Q: What does HSE06 give for a (110) slab of Zr<sub>2</sub>Ta<sub>2</sub>Rh in I4/mmm, #139 (4.7 Å film)?
A: The density of states within about 0.2 eV of the Fermi level is 0.970 states/eV per atom.

Task: estimate the r2SCAN+rVV10 result for a (100) slab of Co<sub>8</sub>Pt<sub>3</sub> in C2/m, #12 (3.9 Å film).
Answer: work function 4.73 eV